* monoclinic Cu2STe2 (space group C2/m, No. 12), -3% equibiaxial strain in (001): SOGGA volume per atom 21 A^3/atom
* rock-salt AgCl (space group Fm-3m), -1.6% uniaxial strain along [111]: DFT (r2SCAN) static εr 11; vs expt.: unstrained AgCl (Fm-3m): static permittivity = 12.3 (at 2 MHz)
* rhombohedral BiCaLaTe (space group R3m, No. 160): MVS electron band mass 0.32 m0
* YCu2Al3 (space group P6/mmm): DFT (r2SCAN) room-temperature resistivity 14 μΩ cm
* cubic IrNiV6 (space group Pm-3, No. 200): MACE-MPA-0 (machine-learned potential) incompressibility 189 GPa
* tetragonal MoNV (space group P4/nmm, No. 129): DFT (r2SCAN) room-temperature resistivity 69 μΩ cm
* rhombohedral C2WZr2 (space group R3m, No. 160): DFT-PBEsol heat of formation -0.6 eV per atom
* tetragonal Ga2Pd (space group I4/mcm, No. 140): hybrid DFT (HSE06) volume per atom 17 A^3/atom
* rhombohedral ClLa2N (space group R-3m, No. 166): DFT (r2SCAN) N(E) within ~0.2 eV of EF 0.273 states/eV per atom, mean Fermi speed 3.970 10⁵ m/s, free-carrier plasma energy averaged over all directions 2.545 eV, ħω_p,ab 3.058 eV, c-axis Drude plasma frequency 0.856 eV, bulk resistivity × MFP, directional mean 41.13 10⁻¹⁶ Ω m²
* rhombohedral MgPb3Se4 (space group R-3m, No. 166): DFT (r2SCAN) volume per atom 27 A^3/atom
* cubic Ge3Pb5 (space group P-43m, No. 215): hybrid DFT (HSE06) N(E) within ~0.2 eV of EF 0.152 states/eV per atom
* NaKCd2As2 (space group P4mm): PET-OMAD-S (machine-learned potential) C44 11.69 GPa, ν_VRH 0.277, longitudinal acoustic velocity (polycrystalline average) 3.138 km/s, transverse wave speed cT in a polycrystalline solid 1.744 km/s, Debye temperature from elastic constants 196.9 K